Calculated properties

formula	space group	functional	result
Zn$_{2}$Ni$_{3}$Mo	P4/mmm	r2SCAN	N(E$_{F}$) 0.54 per eV per atom
Rh$_{3}$Mn$_{3}$Se$_{8}$	R-3m	r2SCAN	orbital-resolved DOS at E$_{F}$ for Mn 3d (eV⁻¹ per Mn atom) 0.30; orbital-resolved DOS at E$_{F}$ for Rh 4d (eV⁻¹ per Rh atom) 0.10; orbital-resolved DOS at E$_{F}$ for Se 4p (eV⁻¹ per Se atom) 0.22
Ca6Co3FeO12	C2	r²SCAN+U	Pugh's ratio B/G 1.87; longitudinal wave velocity 7.44 km/s; S-wave velocity V$_{S}$ 4.16 km/s; Debye-averaged speed of sound 4.63 km/s; Debye temperature T$_{D}$ 616 K; glass limit of κ$_{lat}$ 1.8 W m⁻¹ K⁻¹
Zn$_{12}$Dy	I4/mmm	r2SCAN	real dielectric function ε$_{1}$(633 nm) 3.9; imaginary part of the relative permittivity at 633 nm 34